DFT results

Formula & Space group & Method & Result \\
\hline
C7H10B2O5 & P-1 & HSE06 & computed energy band gap 4.61 eV \\
Zr4MoPd3 & P4/mmm & r²SCAN & plasma frequency 4.47 eV; Fermi velocity vF (rms) 3.89 ×10⁵ m/s; ρλ 10.3 ×10⁻¹⁶ Ω m²; minimum plasma frequency 3.98 eV; highest plasma frequency ωp in any direction 4.69 eV; electrical resistivity times electron mean free path (ρ·λ) for transport along the best axis 9.37 ×10⁻¹⁶ Ω m² \\